compound & space group & method & remark & net magnetic moment μ [μB/atom] \\
\hline
Sr$_{3}$H$_{2}$(BH$_{4}$)$_{2}$F$_{2}$ & P2$_{1}$/c & DFT (r2SCAN) & - & 0.00 \\
CsIrGe & P63/mmc & DFT (r2SCAN) & - & 0.00 \\
SrRhGa & P213 & r2SCAN+rVV10 & - & 0.00 \\
LiPd & P$\bar{6}$m2 & DFT (PBE) & - & 0.00 \\
PaTe & Pm$\bar{3}$m & r2SCAN+rVV10 & the magnetic order is undecided & 0.79 \\
Ba$_{2}$Y$_{2}$Rh$_{7}$ & P$\bar{3}$m1 & DFT (PBE) & - & 0.00 \\
AlHF$_{2}$ & C2 & r2SCAN+rVV10 & - & 0.00 \\
NaRuAs & P4/nmm & r2SCAN+rVV10 & - & 0.00 \\
Tl$_{2}$AlBS$_{4}$ & C2 & DFT (r2SCAN) & - & 0.00 \\
Rb2LiLuCl6 & I4/m & r2SCAN+rVV10 & - & 0.00 \\
BaGePoO6 & P312 & r2SCAN+rVV10 & - & 0.00 \\
Ni2Ga2Si & P-3m1 & DFT (r2SCAN) & - & 0.00 \\
RuRh$_{2}$Ge$_{2}$ & P3m1 & DFT (r2SCAN) & - & 0.00 \\
NbIr$_{3}$ & Pm$\bar{3}$m & DFT (r2SCAN) & - & 0.00 \\
LaPtCuSn2 & P4/nmm & DFT (r2SCAN) & - & 0.00 \\
CaScGa$_{2}$ & Pmmn & DFT (PBE) & - & 0.00 \\
ReMnRh$_{3}$ & I4mm & DFT (r2SCAN) & - & 0.00 \\
defect chalcopyrite HgAl2Se4 & I-4 & r2SCAN+rVV10 & - & 0.00 \\
TbNi2B5C & Amm2 & DFT (PBEsol) & 4f moments left out & 0.00 \\
Hf3WC4 & Pm-3m & DFT (PBEsol) & - & 0.00 \\
TaReO$_{6}$ & R3 & DFT (r2SCAN) & - & 0.00 \\
ZrNi2Te & Fm-3m & DFT (PBE) & - & 0.00 \\
SrHfS$_{3}$ & Pm$\bar{3}$m & DFT (r2SCAN) & - & 0.00 \\
ScRhIrSi₂ & P4/nmm & DFT (PBEsol) & - & 0.00 \\